CdS16Ti9 (P-3m1) | DFT-r2SCAN | average volume per atom: 19.2 A^3/atom
InLaNSb (P3m1) | DFT-HSE06 | average volume per atom: 25.2 A^3/atom
Ag2F6Si (C2/m) | DFT-r2SCAN | E_form: -2.46 eV atom⁻¹
Mn10AlSi9N20 (I-4) | DFT-r2SCAN | average volume per atom: 10.6 A^3/atom
Pt5TaZn (P4/mmm) | DFT-r2SCAN | average volume per atom: 15.9 A^3/atom
Bi7HfO48PdSc7Sr16 (P-1), (1-10)-oriented surface | DFT-r2SCAN | surface energy σ: 1.18 J/m2
AcAsS (C2/m), (001)-oriented surface | DFT-r2SCAN | valence band maximum below the vacuum level: 4.93 eV
LuIr4B4 (I41/acd) | DFT-r2SCAN | E_form: -0.51 eV atom⁻¹